Calculated properties

crystal; method; remark; result
one Nb atom on free-standing monolayer 1H-MoSe2 with O in place of one Se of the upper face; HSE06+rVV10 on r²SCAN+rVV10 geometries; "not checked against measurements; a trap on the path costs more to leave; from below, a trap on the path costs more to leave; the highest hop lies on one face, not in the crossing; assumes that the spin changes freely"; "through-sheet diffusion barrier from above, starting at the landing site 1.24 eV; permeation barrier through the sheet from the lower side, relative to the adsorption site where the atom lands 0.43 eV"
Fe single atom on a free-standing 1H-WSe2 monolayer with a single O-for-Se substitution in the top Se layer; r²SCAN+rVV10; "not checked against measurements; assumes that the spin changes freely"; "through-sheet diffusion barrier from above, starting at the landing site 1.40 eV; permeation barrier through the sheet from the lower side, relative to the adsorption site where the atom lands 1.14 eV"
one vanadium atom on free-standing monolayer 1H-MoSe2 with a vacancy of one molybdenum and all its six selenium neighbours; RPBE on r²SCAN+rVV10 geometries; "not checked against measurements; the top is a crossing of two electronic states; the empty opening is metastable; a trap on the path costs more to leave; leaving the opening costs more; this method shows no barrier at that structure"; Eb for penetration through the sheet, from the landing site -0.05 eV
one Re atom on free-standing monolayer 1T-PtSe2 with one Pt vacancy; RPBE on r²SCAN+rVV10 geometries; "not checked against measurements; the top is a crossing of two electronic states; a trap on the path costs more to leave; from below, a trap on the path costs more to leave"; permeation barrier through the sheet from the lower side, relative to the adsorption site where the atom lands 3.02 eV